formula, symmetry, system, functional, remark, result
the gas-phase oxidative addition Ir(CH2CHCH2)(CO)3 + SiH2Cl2 → Ir(CH2CHCH2)(SiH2Cl)Cl(CO)3, -, -, PW6B95-D3(BJ)//ωB97X-D3(BJ), the same calculation in ωB97M-V missed its lab check on activation energies, activation enthalpy at 298 K relative to the separated reactants on the singlet surface 110.6 kJ mol⁻¹
nickel monosilicide, Pnma, Mg substitutional on Si (MgSi), RPBE, not checked against measurements, "ΔEf relative to the most stable Mg site (Ni-rich limit set by E_f = 0 for a native defect) 0.00 eV; ΔEf relative to the most stable Mg site (Si-rich limit set by E_f = 0 for a native defect) 0.58 eV; defect formation energy relative to the lowest-energy Mg site, with chemical potentials halfway between their extremes 0.00 eV"
amorphous HfO2 with 6.7 OH per nm², -, "reaction O-H* + Hf(NMe2)4 → O-Hf(NMe2)3* + HNMe2 (Hf(NMe2)4 = tetrakis(dimethylamido)hafnium) at a full inhibitor layer of 1,2,4-triazole (bound by triazole + OH* → C2H2N3* + H2O; 4.2 per nm²), 1.19 nm² cell", rev-vdW-DF2//r²SCAN+rVV10, "not checked against measurements; a surface atom is drawn up, over an unknown barrier; one patch of a glass that a learned potential made", ΔE_rxn (separated reactants → adsorbed products) -0.17 eV; reaction energy from the separated reactants to the separated products 0.02 eV
β-Si3N4(0001) surface with 6.0 NH2/nm² and 6.0 NH/nm², -, "reaction N-H* + ZrCl4 → N-ZrCl3* + HCl (first ligand exchange), lateral cell area of 1.50 nm²", ωB97M-V//r²SCAN+rVV10, not checked against measurements; other bonds change too, "pre-reaction adsorption energy, negative when bound -1.58 eV"
the gas-phase dissociative ionization e⁻ + CHFClBr → CHFBr + Cl⁺ + 2 e⁻, -, -, r²SCAN-D4//ωB97X-D3(BJ), -, thermodynamic threshold energy at 0 K 16.33 eV
cobalt disilicide, Fm-3m, "isolated 2.97 nm thick (111) slab, 29 atomic planes, both surfaces truncated at the Si plane 1.53 Å above the next Si plane, current in the [10-1] direction at 300 K, site-projected within atomic spheres", r2SCAN, -, proportion of the total ballistic conductance G_bal in atomic plane 1 from the top (a plane of silicon) 2.0 %; proportion of the total ballistic conductance G_bal in atomic plane 2 from the top (a plane of silicon) 1.4 %; proportion of the total ballistic conductance G_bal in atomic plane 3 from the top (a plane of cobalt) 8.6 %; proportion of the total ballistic conductance G_bal in atomic plane 4 from the top (a plane of silicon) 1.1 %; proportion of the total ballistic conductance G_bal in atomic plane 5 from the top (a plane of silicon) 1.0 %; proportion of the total ballistic conductance G_bal in atomic plane 6 from the top (a plane of cobalt) 8.0 %
zero-bias junction of FE HfO2(001) (Pca2_1) with Ta-terminated TaC(111) on both sides, -, "abrupt monodomain MFM stack, ferroelectric of 8 cation layers, rs-TaC strained to its lattice, P with respect to cubic fluorite", spin-polarized r²SCAN+rVV10 on geometries relaxed without spin, the same calculation in r2SCAN+rVV10 missed its lab check; includes any change in the interface's bonding, electron barrier with polarization pointing away from the electrode minus that with it pointing toward the electrode -0.64 eV
amorphous In-Ga-Zn oxide (In:Ga:Zn = 1:1:4), -, "O atom (bonded to 1 Ga and 3 Zn; 3.85 Å from the defect) at interstitial H (charge +1; as a hydroxyl; nearest metals Zn at 2.5 Å, Zn at 2.5 Å, Zn at 2.6 Å, Zn at 2.7 Å and Ga at 3.2 Å)", r2SCAN, such values missed their lab check; a learned potential made the glass, ¹⁷O quadrupole coupling constant (C_Q) 2.48 MHz; asymmetry parameter η of the electric field gradient tensor 0.77
molybdenum phosphide, P-6m2, "isolated 1.12 nm thick (10-10) slab, asymmetric slab of 8 atomic layers, ordered N adlayer of 9.7 atoms/nm² on the P-terminated top surface, T = 300 K, transport along [0001]", RPBE on rescaled r²SCAN geometries, not checked against measurements, ballistic Landauer conductance per unit width at μ − EF = -0.2 eV 10.3 G₀/nm; ballistic Landauer conductance per unit width at μ − EF = -0.1 eV 10.7 G₀/nm; ballistic Landauer conductance per unit width at μ − EF = +0.1 eV 9.33 G₀/nm; ballistic Landauer conductance per unit width at μ − EF = +0.2 eV 8.64 G₀/nm
Hf0.5Zr0.5O2 (polar orthorhombic Pca2₁) doped with Ca on 3.12% of the cation sublattice and charge-balanced by vacancies on 1.56% of O sites, -, "epitaxially strained to the (111) plane of the polar phase at +2% biaxial strain, in its own lowest-energy orientation, single Zr16Hf15CaO63 SQS", HSE06 on r²SCAN+rVV10 geometries, not checked against measurements, theoretical VBM–CBM gap (counting any defect levels) 5.10 eV
silicon, Fd-3m, "hafnium at a substitutional silicon site at the extrinsic stacking fault on the (111) plane, q = 0, with respect to the same defect in the bulk", PBEsol on rescaled r²SCAN geometries (VASP), not checked against measurements; a lower structure may be missing, E_site at d = 1.2 Å from the fault center (cubic layer) -0.723 eV; site energy at 2.0 Å from the fault center (hexagonal stacking) -0.018 eV
"amorphous SiO2 after drying, with 1.4 free OH/nm² and exposed, strained Si centers", -, "Si atom (in Cl5Si2; bonded to 3 Cl and Si) of reacted Si2Cl6 (split into Cl5Si2 (on O) and Cl (on Si)), areal coverage of 0.69 per square nanometer", HSE06 ΔSCF on r²SCAN+rVV10 geometries, "not checked against measurements; one small patch, and a learned potential made the glass; the surface is metastable, as it has a lower form; other products may be lower", ΔEB(Si 2p3/2) relative to Si coordinated by 3 Cl and one Si in Si2Cl6 gas -0.49 eV
amorphous In-Ga-Zn oxide (In:Ga:Zn = 4:2:3), -, "In atom (bonded to 5 O at 2.08 to 2.20 Å), defect-free, quenched sample 1", r2SCAN, "such values missed their lab check, which had only other elements; a learned potential made the glass", C_Q (e²qQ/h) of ¹¹⁵In 115 MHz; asymmetry parameter η of the electric field gradient tensor 0.61
polar o-Hf0.5Zr0.5O2(001) (space group Pca2_1) between TaN(001) electrodes in short circuit, -, "8 cation planes thick, ordered alloy, rock-salt TaN strained to fit the film, abrupt single-domain model, polarization counted from cubic fluorite, at the interface that the polarization points toward", r²SCAN+rVV10, not checked against measurements; the electrode is strained by up to 6.9%, distance along the interface normal from the film's last cations to the 1st electrode layer 2.41 Å; electrode rumpling (first atomic layer) 0.41 Å; area-normalized Bader charge of the adjacent half-electrode -0.60 e/nm²; average net Bader charge of the outermost O in the film -1.34 e; maximum O–cation rumpling at the film's termination (positive for O outward) 0.53 Å
the gas-phase dissociation Cu(acac)(NH3) → Cu(NH3) + acac, -, acac: acetylacetonato, r²SCAN-D4//ωB97X-D3(BJ), not checked against measurements, dissociation energy at 0 K 4.07 eV
hafnium orthosilicate, I41/amd, "vacancy–F complex (VHf–FO), lowest-energy configuration for each charge state", HSE06, not checked against measurements, "Ω_rel for q = -1 with EF at the valence-band maximum 5.5 Å^3; Ω_rel for q = -1 with EF at the conduction-band minimum 1.6 Å^3; strain derivative of the defect formation energy, dE_f/dε, for biaxial tension in the (001) plane, q = -1, EF at the VBM -45 meV/%; strain derivative of the defect formation energy for uniaxial stress along [100] (tensile strain positive), charge state -1, EF at the VBM, minimum over defect orientations -82 meV/%; strain coefficient of the formation energy (tension positive) for uniaxial loading along [100] with free lateral relaxation, most positive over orientations, charge -1, Fermi level at EV 40 meV/%"
an O vacancy in amorphous InGaZnO4 of low density (5.24 g/cm³), -, mean over O sites bonded to 1 In + 2 Ga, r2SCAN, a learned potential made the glass; not checked against measurements, relative site energy versus the average O site (q = +2) 0.28 eV
"He–Be pair (neutral atoms, isolated)", -, "energies in the center-of-mass system, classical scattering by the repulsive branch of the lowest state identified", scalar-relativistic ωB97M-V, not checked against measurements, momentum-transfer cross section at 100 eV 0.543 Å²; momentum-transfer cross section at 300 eV 0.187 Å²; momentum-transfer cross section at 1000 eV 0.0421 Å²
gaseous FeCl2(CO)4⁺, -, "doublet, cation of: tetracarbonyldichloroiron", r²SCAN-D4//ωB97X-D3(BJ), -, electronic energy of the quartet relative to the doublet 0.67 eV; electronic energy of the sextet relative to the doublet 1.08 eV
HZO, Pc, "vacancy–vacancy complex (VO–VO), polar orthorhombic phase, Hf and Zr in alternate (001) planes, charge -1, spin 1/2, on the O site with 2 Hf and 2 Zr at a mean 2.19 Å and the O site with 2 Hf and 2 Zr at a mean 2.19 Å, about C1 symmetry, nucleus: Zr with 6 O at 2.07 to 2.24 Å, 3.4 Å from the atom with the most spin", r²SCAN on HSE06 geometries, not checked against measurements; this charge is never the stable one, ⁹¹Zr quadrupole coupling constant CQ -36.5 MHz
glassy TiSi2O6, -, "reaction Ti-O + H2O → Ti-OH + H-O of one molecule with one Ti-O bond, scission of one typical 1.8 Å bond, first shell of attacked Ti: 5 O, of departing O: 1 Si + 1 Ti, O-centered angle involving this bond 123°", transition-state theory on r²SCAN+rVV10, "not checked against measurements; a learned potential made the glass; other bonds change too; the search is unsure in glasses with a metal; includes the molecule's move from another atom, where it may react more easily; rough, as the saddle's unstable mode wasn't resolved; the attacked bond doesn't fully break; a higher saddle may lie on the way; no tunnelling or back reaction", base-10 logarithm of the unimolecular rate constant in s⁻¹ for reaction of the pre-reactive complex at 400 °C 4.8; base-10 logarithm of the unimolecular rate constant in s⁻¹ for reaction of the pre-reactive complex at 900 °C 8.5
amorphous TiO2 with 4.1 OH per nm², -, "tetrakis(dimethylamido)titanium adsorbed on a full inhibitor layer of aniline (bound by aniline + OH* → C6H6N* + H2O; 2.7 per nm²), less one molecule per cell,, 1.46 nm² cell, gas at 10 Pa", transition-state theory on HSE06-D3(BJ)//r²SCAN+rVV10, not checked against measurements; one patch of a glass that a learned potential made; with estimated vibrations, "log10 θeq of the intact molecule at 250 °C, neglecting reactions -2.5"
amorphous In-Zn-O with In:Zn = 1:3, -, "In atom (neighbours O at 2.09, 2.14, 2.20, 2.21 and 2.41 Å; nearest metal Zn at 3.12 Å; 2.09 Å from the defect) at an O vacancy (charge +1; the missing O was bonded to 2 In and 2 Zn; nearest metals Zn at 1.8 Å, In at 2.1 Å, Zn at 2.2 Å, In at 2.9 Å and Zn at 3.0 Å)", LAK on r²SCAN geometries, a learned potential made the glass; it may ionize in a larger cell; this form is never the stable one in HSE06, integrated s spin density within the atom's PAW sphere 0.038 electrons; α minus β p-electron population in the atom's PAW sphere 0.033 electrons; d contribution to the atomic spin moment inside the PAW sphere 0.008 electrons
gaseous (CH3)2NNH2, -, "N2 bath gas at 100 Pa, reactant at 10 Pa", unimolecular rate theory on ωB97M-V//PBE0-D3(BJ), this method missed its lab check on main-group rates, log10 of an upper bound on the summed rates of all one-step unimolecular decomposition channels in s⁻¹ at 100 °C -17.2; log10 of an upper bound on the summed rates of all one-step unimolecular decomposition channels in s⁻¹ at 200 °C -9.6; log10 of an upper bound on the summed rates of all one-step unimolecular decomposition channels in s⁻¹ at 300 °C -4.9; log10 of an upper bound on the summed rates of all one-step unimolecular decomposition channels in s⁻¹ at 400 °C -1.7; temperature at which the upper bound on the total single-step unimolecular decomposition rate constant reaches 0.01 s⁻¹ 390 °C
SrRuO3(001)/wz-AlN(0001)/SrRuO3(001) heterostructure in short circuit with SrO electrode termination at both interfaces, -, "t = 8 cation planes, SrRuO3 (Pm-3m perovskite) strained to film, abrupt, single-domain", r²SCAN+rVV10, "this method missed its lab check; an electrode reconstructed; carriers spilled into the film in r2SCAN+rVV10, so barriers and fields reflect a pinned band edge, not the interface; includes any change in the interface's bonding", "electron barrier with polarization pointing away from the electrode minus that with it pointing toward the electrode 4.97 eV; ΔφBn on switching P from pointing toward the electrode to pointing away from it, scaled to the thick-film limit 6.45 eV; eff. screening length 0.211 Å"
gaseous Li(thd), -, "thd: 2,2,6,6-tetramethyl-3,5-heptanedionato", PBE0-D3(BJ), -, "dipole moment 1.67 D; E_HOMO -6.14 eV; theoretical HOMO/LUMO gap, ΔEH-L 5.48 eV; zero-point correction 744.4 kJ mol⁻¹; standard molar entropy S°_m(298 K) 506 J/(mol K); ω of the strongest IR band (harmonic) 1499 cm⁻¹"
gas-phase reaction Li(OiPr) → Li + OiPr, -, -, CCSD(T)//PBE0-D3(BJ), not checked against measurements, BDE at 298 K 387.7 kJ mol⁻¹
gas-phase ion-pair formation e⁻ + TiCl3(NEtMe) → TiCl2(NEtMe)⁺ (rearranged) + Cl⁻ + e⁻, -, -, PBE0-D3(BJ)//ωB97X-D3(BJ), not checked against measurements, thermodynamic threshold energy at 0 K 7.89 eV
the reaction Rh(acac)3(g) + 3/2 CH3CH2OH(g) → Rh(s) + 3 Hacac(g) + 3/2 CH3CHO(g), -, "Hacac: acetylacetone (enol), acac: acetylacetonate", rev-vdW-DF2, "this method missed its lab check, putting depositions too far uphill", "electronic reaction energy ΔEr 0.50 eV; reaction free energy ΔG(T = 200 °C, pi = 1 bar for each gas) -1.58 eV; reaction free energy ΔG(T = 300 °C, pi = 1 bar for each gas) -1.96 eV; reaction free energy ΔG(T = 400 °C, pi = 1 bar for each gas) -2.32 eV"
RuO3(OH)_ads → RuO4_ads + H_ads on aluminum-terminated RuAl(100), -, -, optB88-vdW//rev-vdW-DF2, this method puts whole depositions too far uphill; the surface itself rearranges, ΔE of reaction with adsorbates at infinite separation 0.00 eV
zinc sulphide, P63mc, (0001) ESF, r2SCAN, -, "dilatation normal to the fault plane -0.026 Å; potential energy offset for electrons across the fault, cation-face side minus anion-face side -0.032 eV"
Mo(110) with one threefold-site O atom per two top-layer Mo atoms (2×1 periodicity), -, "N atom (bonded to 3 C; one of 2 alike) of intact adsorbed 1,3-dimethylimidazol-2-ylidene, areal coverage of 0.89 per square nanometer", r²SCAN ΔSCF on r²SCAN+rVV10 geometries, "its lab check passed, but had no case like this", "N 1s BE (vs. EF, one-point calibration to experiment) 400.70 eV"